Calculations on a (11-20) slab of MgBeZn2Te4 (space group No. 156) (8.5 Å thick) with r2SCAN+SOC (remark: doubtful: it includes the strain energy of another functional's geometry) yield a surface energy of 0.3 J/m2. With r²SCAN, we obtain for a neutral vacant fluorine site (next to 1 La and 1 Mn) in LaMnF5 (space group No. 15) (28-atom host supercell) (remark: not the ground state) a largest spin moment on one atom of 4.398 μB. Calculations on a (10-10) slab of Ti2Co3Si (space group No. 194) (12.4 Å thick) with HSE06 (remark: doubtful: it includes the strain energy of another functional's geometry) yield a surface energy of 2.8 J/m2. Calculations on a (001) slab of Rh5Pt2 (space group No. 139) (13.4 Å thick) with r²SCAN yield a surface energy of 1.8 J/m2. With N12, we obtain for Fe substituting for Co in CoSi4 (space group P3121) (1 in 6) a density of states within about 0.4 eV of the Fermi level of 0.257 states/eV per atom. Calculations on a film with its surfaces parallel to the (100) planes of CuFeSb (thickness of about 8 Å, with substitution of the outermost Cu by Ag) with HSE06 yield a density of states within about 0.2 eV of the Fermi level of 0.230 states/eV per atom, a spin polarisation near the Fermi level of 51.32 % and a largest spin moment on one atom of 3.067 μB. With r²SCAN, we obtain for a lanthanum-for-strontium substitution (12-fold site) in Sr3Pt4Ge2 (space group No. 12) (substitution level 1/9) a lattice constant a of 11.46 Å, a lattice constant b of 4.309 Å, a lattice constant c of 9.196 Å, a mean distance from the doped site to its 12 nearest neighbours of 3.355 Å and a change in volume per atom of -0.580 %. With HSEsol, we obtain for Cs2NaTbCl6 (space group Fm-3m) a calculated gap between filled and empty levels of 6.202 eV and a largest spin moment on one atom of 5.963 μB. With r²SCAN, we obtain for a potassium-for-barium substitution (next to 1 Cu and 3 Ga) in Ba8CuGa2 (space group No. 12) (12.5% K-doped) a density of states within about 0.4 eV of the Fermi level of 0.976 states/eV per atom. With LAK, we obtain for a (100) slab of OsBiSe (space group No. 14) (12.0 Å thick) (remark: doubtful) a work function of 4.4 eV. Calculations on a tellurium-for-sulfur substitution in ordered Cs2S0.5Se0.5 (space group No. 166) (substitution level 1/4) with PBEsol yield a substitution energy of 0.2 eV. Calculations on a fluorine-for-oxygen substitution (site 3 of 4) in Pb2MoO5 (space group No. 12) (substitution level 1/20) with LDA (remark: doubtful: differences from other cells or methods may come from unequal k-meshes, smearings or other settings) yield a largest spin moment on one atom of 0.775 μB. Calculations on a (110) slab of WMo2Co2 (space group No. 107) (10.9 Å thick) with EAM (force field) yield a surface energy of 2.2 J/m2. With PBEsol+DMFT, we obtain for fluorite-type CoSi2 a largest lasting moment of a d shell in the paramagnet of 0.000 μB and a largest instantaneous moment of a d shell of 1.273 μB. With HSE06, we obtain for a (10-10) slab of IrPt2 (space group No. 164) (16.7 Å thick) (remark: doubtful: it includes the strain energy of another functional's geometry) a surface energy of 2.0 J/m2. With PBEsol, we obtain for a neutral vacant phosphorus site (site 3 of 4) in ordered InP0.5As0.5 (space group No. 156) (48-atom host supercell) a calculated gap between filled and empty levels of 0.000 eV. With r2SCAN+SOC, we obtain for a (10-10) slab of Sr2Au3Al6 (space group No. 189) (6.9 Å thick) a work function of 3.4 eV. With HISS+SOC, we obtain for a (10-10) slab of Ca3IrAl3Si2 (space group No. 189) (5.9 Å thick) a calculated band gap of 0.0 eV. Calculations on a thallium-for-tin substitution (3-fold site) in Sn3O4 (space group No. 14) (substitution level 1/12) with BEEF-vdW (remark: doubtful: it includes the strain energy of another functional's geometry) yield a substitution energy of 2.2 eV. Calculations on a neutral vacant aluminum site in Zr2Pd4ZnAl (space group No. 164) (72-atom host supercell) with HSE06 yield a density of states within about 0.4 eV of the Fermi level of 0.477 states/eV per atom. With PBEsol, we obtain for a gallium-for-zinc substitution in stannite CuZn2InS4 (substitution level 1/8) a substitution energy of 1.3 eV. With PBEsol+DMFT, we obtain for a (10-10) slab of Fe3Sn (space group No. 194) (4.6 Å thick) a largest lasting moment of a d shell in the paramagnet of 2.159 μB and a largest instantaneous moment of a d shell of 2.535 μB. With HSE03, we obtain for Ni8Cu3 (space group No. 12) a largest spin moment on one atom of 0.925 μB. Calculations on a (100) slab of Ba2TbNbO6 (space group No. 87) (11.9 Å thick) with r²SCAN yield a magnetic moment of 0.6 μB/atom.